β-Ge$_{3}$N$_{4}$ (#176), (0001) surface, slab thickness = 4.6 Å by HSE06@PBE -> ionization energy 6.91 eV